Formula, System, Theory, Remark, Isotropic hyperfine constant a(²⁹Si) [MHz], ²⁹Si anisotropic HFCC A_aniso (A∥ = A_iso + 2A_aniso) [MHz]
silicon-I, "tin–vacancy pair, charge +1, spin 1/2, about C2h symmetry, nucleus: Si with 4 Si at 2.36 to 2.39 Å, 3.92 Å from the atom with the most spin, mean of 2 alike", PBEsol on HSE06 geometries, sensitive to the k-mesh; the isotropic part lacks core polarization, -7.45, -1.70